DFT results

cubic BN was studied in r²SCAN, where its bulk modulus B$_0$ equals 392 GPa. Experimentally, it has a bulk modulus of 369 GPa (cubic). Within r²SCAN, GaNb$_3$N$_6$ in No. 1 is found to have a volume of 13 A^3/atom. Within r²SCAN, Ta$_4$B$_3$ in No. 63 (spin-restricted) is found to have a ΔH$_f$ of -0.8 eV per atom. Within r2SCAN+U+rVV10, ordered MoOBr$_{0.5}$Cl$_{2.5}$ in No. 4 (remark: the magnetic order is undecided) is found to have a maximum local magnetic moment of 0.40 μB, a saturation magnetisation μ_0M_s of 0.00 T and a lowest energy among non-FM spin configurations, referenced to FM of 0.0 meV per magnetic atom. Y$_{12}$Fe$_2$Ni$_2$CuPb in No. 71 was studied in r²SCAN, where its total magnetic moment per atom equals 0.0 Bohr magnetons per atom. chalcopyrite ZnGeP$_2$ was studied in HSE06, where its calculated minimum direct band gap equals 2.02 eV. In experiments on it, the smallest direct gap is 2.37 eV (chalcopyrite, 300 K, A transition, pseudodirect material). Ti4BeN2 in Cmcm was studied in r²SCAN, where its G equals 142 GPa and its Young's modulus of elasticity equals 343 GPa. Al$_2$MoO$_5$ in No. 14 was studied in r²SCAN, where its ΔH$_f$ equals -2.8 eV per atom. Within r²SCAN, CaRuO$_4$ in No. 141 is found to have a G of 25 GPa and a Young's modulus of elasticity of 69 GPa. Mn$_3$InAl$_5$ in No. 129 was studied in r²SCAN, where its calculated E$_{gap}$ equals 0.0 eV. Within r²SCAN, In3SnGeBiAs2 in R3m is found to have a crystal density of 5.99 g/cm³, a decomposition energy ΔE$_d$ (compound minus competing phases) of 61 meV/atom, an energy of cohesion of 2.95 eV per atom and a total DOS at the Fermi energy of 0.05 per eV per atom. Within r²SCAN, the (210) face of Fe$_2$GeO$_5$ in No. 26 (remark: perhaps lowered by a distortion) is found to have a surface formation energy of 1.1 J/m2.